| formula | symmetry | theory | result | measured |
|---|---|---|---|---|
| Li2ZrCl6 | P-31c | r2SCAN+rVV10 | distance between the nearest zirconium and chlorine atoms 2.48 Å; distance between the nearest lithium and chlorine atoms 2.55 Å | - |
| InAg₂PdSr | Imm2, No. 44 | r2SCAN meta-GGA | Pd NQCC (absolute value) 93.0 MHz; highest nuclear quadrupole resonance frequency of palladium 25.7 MHz; electric field gradient Vzz at In 4.58 ×10²¹ V/m²; ηQ(In) 0.86; In NQCC (absolute value) 85.4 MHz; highest nuclear quadrupole resonance frequency of indium 13.3 MHz | - |
| VSrO₃ | P4/mbm, No. 127 | r2SCAN+U | electric field gradient Vzz at Sr 1.75 ×10²¹ V/m²; ηQ(Sr) 0.00; Sr NQCC (absolute value) 12.9 MHz; highest nuclear quadrupole resonance frequency of strontium 2.15 MHz; electric field gradient Vzz at V -3.04 ×10²¹ V/m²; ηQ(V) 0.50 | - |
| AgYCaTe₃ | P2₁/m, No. 11 | r2SCAN+rVV10 | bulk/shear modulus ratio 2.19; longitudinal speed of sound 3.39 km/s; S-wave velocity VS 1.81 km/s; average sound speed v_avg 2.02 km/s; TD 194 K; theoretical minimum κL 0.41 W m⁻¹ K⁻¹ | - |
| CaN₂H₁₄B₂ | Pbcn, No. 60 | r2SCAN+rVV10 shifted to the HSE06 gap | photon energy hν at the 1 per micron onset of direct absorption 7.23 eV; theoretical onset–gap separation (E_onset − E_gap) 0.06 eV; photon energy hν at the 10 per micron onset of direct absorption 7.80 eV; 589 nm absorption coefficient due to k-conserving transitions 0.00 per μm; ideal solar cell efficiency η (thickness L = 0.5 μm, direct absorption) 0.0 % | - |
| Np₂Cs₃OCl₁₀ | C2/m, No. 12 | r2SCAN+U | cesium 5p occupation number per atom 6.0; DOS-weighted average of E − E_VBM over occupied Cs 5p states -6.20 eV; neptunium 6d occupation number per atom 1.6; DOS-weighted average of E − E_VBM over occupied Np 6d states -2.50 eV; neptunium 5f occupation number per atom 3.7; DOS-weighted average of E − E_VBM over occupied Np 5f states -1.01 eV | - |
| CuAl2O4 | Cm | r2SCAN+U | heat of formation -2.60 eV atom⁻¹ | CuAl2O4 (Fd-3m): formation enthalpy = -1823 kJ/mol (298 K) |
| AuCuPd₂ | R3m, No. 160 | r2SCAN meta-GGA | reflectivity at 450 nm 59 %; reflectivity at 550 nm 64 %; reflectivity at 633 nm 66 %; reflectivity at 650 nm 67 % | - |